Calculated properties

With RPBE//rev-vdW-DF2, we obtain for the reaction MoO2I2* + AlH2* → AlH2I* + MoO2I* on Mo(110) (remark: this method puts whole depositions too far uphill; a bond is so stretched that an adsorbate may be little more than its pieces) an energy change of the surface reaction, each species adsorbed on its own of -0.15 eV. Calculations on gas-phase elimination of an atomic hydrogen anion from BHFCl⁻ to leave BFCl with ωB97M-V//ωB97X-D3(BJ) (remark: not checked against measurements; the ion is at best metastable) yield a D(0 K) of 3.48 eV. Calculations on substitutional Cl in elemental rhodium in Fm-3m, no. 225 with LAK + defect scattering theory (remark: another form has nearly the same energy) yield a Δρ<sub>0</sub>/c in the dilute limit of 4.14 μΩ cm per at.%. Calculations on I replacing Si in β-moly disilicide with DD-RSH-CAM (remark: an unsure finite-size correction; a charge may not be stable; this method missed its lab check on levels) yield a 0–0 transition energy for hole capture starting from charge state +1 of 0.20 eV and a reorganization energy for hole capture by the q = +1 defect of 0.10 eV.